When wolframite-type ScTaO₄ (-0.8% biaxial strain in the (100) plane) is calculated with GGA-PBEsol, the computed energy band gap is 4.15 eV.
When orthorhombic HfZrSiGe (Pmma, No. 51) is calculated with MACE-MPA-0 (machine-learned potential) (remark: doubtful), the polycrystalline shear modulus in the Voigt-Reuss-Hill approximation is 37.02 GPa, the Young's modulus (Voigt–Reuss–Hill average) is 101.5 GPa, the maximum zone-centre phonon frequency ω_max of the modelled cell is 327.6 cm-1, the ν_H is 0.370, the v_L (polycrystal) is 4.652 km s⁻¹ and the polycrystalline transverse sound velocity is 2.112 km s⁻¹.
When trigonal Sr₃In₃Si₂TaO₁₄ (P321, No. 150) is calculated with GGA-PBE (remark: doubtful: it includes the strain energy of another functional's geometry), the E_form is -2.59 eV/atom.
When wurtzite ZnSe (P63mc) is calculated with LDA, the computed energy band gap is 1.13 eV. As measured, it has a band gap of 2.83 eV (wurtzite, 300 K).